{"formula": "MoTa", "sg": "C2/m, No. 12", "case": "(1 0 0)-oriented surface, 7.9 Å thick film", "xc": "r2SCAN+SOC", "remark": "doubtful: it includes the strain energy of another functional's geometry", "surface energy [J/m2]": 3.1}
{"formula": "AgBaSn", "sg": "P213, No. 198", "case": "(0 0 1)-oriented surface, 14.5 Å thick film", "xc": "PBEsol", "surface energy [J/m2]": 0.6}